According to r²SCAN+rVV10, a single Ga atom on free-standing monolayer 1H-MoS₂ doped with O at both S sites of one column (at its final position after adsorption) (remark: the spin state depends on the k-mesh) has a Hirshfeld spin moment of Ga of 0.00 μ_B and a total magnetic moment of 1 μ_B.